Simulation summary

Task: estimate the r²SCAN result for RbHf2Zr2N5 (space group R-3m, rhombohedral).
Answer: elongation of the Wulff polyhedron 1 and formation energy of a 5 nm nanoparticle -1.590 eV per atom

Q: What does r²SCAN give for Ta2Nb3O12 (space group Pbcn) (remark: with most of the surface rearranged)?
A: The elongation of the Wulff polyhedron is 1.05, the flatness of the equilibrium crystal shape is 1.13, the average surface energy of the equilibrium crystal shape is 0.72 J m⁻² and the formation energy of a 5 nm nanoparticle is -2.751 eV per atom.

Task: estimate the r²SCAN+rVV10 result for CsRbBa3IrTa3O13 (space group Amm2, orthorhombic).
Answer: elongation of the Wulff polyhedron 1 and percentage of total facet area from the dominant form in the equilibrium morphology 73 %

Task: estimate the r²SCAN result for Ta22TlGa5SnC16 (space group R3m, rhombohedral).
Answer: elongation of the Wulff polyhedron 1, flatness of the equilibrium crystal shape 15.93, percentage of total facet area from the dominant form in the equilibrium morphology 90 %, average surface energy of the equilibrium crystal shape 0.41 J m⁻² and Wadell sphericity of the Wulff polyhedron 0.34

Q: What does r²SCAN give for VW8In (space group R3m, rhombohedral)?
A: The elongation of the Wulff polyhedron is 1, the flatness of the equilibrium crystal shape is 1.16, the average surface energy of the equilibrium crystal shape is 2.93 J m⁻² and the formation energy of a 5 nm nanoparticle is 0.489 eV per atom.

Q: What does r²SCAN give for WC-type molybdenum phosphide?
A: The elongation of the Wulff polyhedron is 1.01, the flatness of the equilibrium crystal shape is 1, the average surface energy of the equilibrium crystal shape is 2.19 J m⁻², the formation energy of a 5 nm nanoparticle is -0.459 eV per atom and the Wadell sphericity of the Wulff polyhedron is 0.95.

Q: What does r²SCAN give for GdTaO4 (space group P2/c)?
A: The elongation of the Wulff polyhedron is 1.43, the flatness of the equilibrium crystal shape is 1.18, the percentage of total facet area from the dominant form in the equilibrium morphology is 42 %, the average surface energy of the equilibrium crystal shape is 1.02 J m⁻², the formation energy of a 5 nm nanoparticle is -3.403 eV per atom and the Wadell sphericity of the Wulff polyhedron is 0.88.

Q: What does r²SCAN give for YNb3O6 (space group R-3, rhombohedral)?
A: The elongation of the Wulff polyhedron is 1.08, the flatness of the equilibrium crystal shape is 1, the percentage of total facet area from the dominant form in the equilibrium morphology is 55 %, the average surface energy of the equilibrium crystal shape is 0.81 J m⁻², the formation energy of a 5 nm nanoparticle is -2.756 eV per atom and the Wadell sphericity of the Wulff polyhedron is 0.88.

Task: estimate the r²SCAN result for LiRu9 (space group P-6m2, hexagonal).
Answer: elongation of the Wulff polyhedron 1, flatness of the equilibrium crystal shape 2.15, percentage of total facet area from the dominant form in the equilibrium morphology 48 %, average surface energy of the equilibrium crystal shape 2.04 J m⁻², formation energy of a 5 nm nanoparticle 0.312 eV per atom and Wadell sphericity of the Wulff polyhedron 0.83

Task: estimate the r²SCAN result for Tm5In3 (space group P63/mcm).
Answer: elongation of the Wulff polyhedron 1, flatness of the equilibrium crystal shape 1.19, percentage of total facet area from the dominant form in the equilibrium morphology 25 %, average surface energy of the equilibrium crystal shape 1.15 J m⁻², Wadell sphericity of the Wulff polyhedron 0.97 and A({0001})/A_total from the Wulff construction 1 %

Q: What does r²SCAN give for BaSrSc6Ti2Os6Sb2 (space group P4/nmm)?
A: The elongation of the Wulff polyhedron is 1, the flatness of the equilibrium crystal shape is 8.34, the percentage of total facet area from the dominant form in the equilibrium morphology is 82 %, the average surface energy of the equilibrium crystal shape is 0.45 J m⁻² and the Wadell sphericity of the Wulff polyhedron is 0.48.

Task: estimate the r²SCAN result for Zr3SnO (space group Cmcm, orthorhombic).
Answer: elongation of the Wulff polyhedron 1.18, flatness of the equilibrium crystal shape 1.09, percentage of total facet area from the dominant form in the equilibrium morphology 49 %, average surface energy of the equilibrium crystal shape 1.36 J m⁻², formation energy of a 5 nm nanoparticle -1.209 eV per atom and Wadell sphericity of the Wulff polyhedron 0.92

Task: estimate the r²SCAN result for Ti8IrPt7Ge8 (space group Imm2, orthorhombic).
Answer: elongation of the Wulff polyhedron 1.04, flatness of the equilibrium crystal shape 1.02, percentage of total facet area from the dominant form in the equilibrium morphology 23 %, average surface energy of the equilibrium crystal shape 1.71 J m⁻², formation energy of a 5 nm nanoparticle -0.566 eV per atom and Wadell sphericity of the Wulff polyhedron 0.96

Q: What does r²SCAN give for vanadium monosulfide (VS) (space group P63/mmc, hexagonal)?
A: The elongation of the Wulff polyhedron is 1, the flatness of the equilibrium crystal shape is 1.05, the percentage of total facet area from the dominant form in the equilibrium morphology is 63 %, the average surface energy of the equilibrium crystal shape is 1.26 J m⁻², the formation energy of a 5 nm nanoparticle is -1.163 eV per atom and the Wadell sphericity of the Wulff polyhedron is 0.94.

Task: estimate the r²SCAN+rVV10 result for In3BiTe (space group P21/m) (remark: with most of the surface rearranged).
Answer: elongation of the Wulff polyhedron 1.08, flatness of the equilibrium crystal shape 1.11, percentage of total facet area from the dominant form in the equilibrium morphology 15 %, average surface energy of the equilibrium crystal shape 0.39 J m⁻², formation energy of a 5 nm nanoparticle -0.013 eV per atom and Wadell sphericity of the Wulff polyhedron 0.96

Task: estimate the r²SCAN+rVV10 result for CsZr12Ge12Sb8Te4 (space group I4/mmm, tetragonal).
Answer: elongation of the Wulff polyhedron 1, flatness of the equilibrium crystal shape 4.57, percentage of total facet area from the dominant form in the equilibrium morphology 69 %, average surface energy of the equilibrium crystal shape 0.60 J m⁻², formation energy of a 5 nm nanoparticle -0.627 eV per atom and Wadell sphericity of the Wulff polyhedron 0.65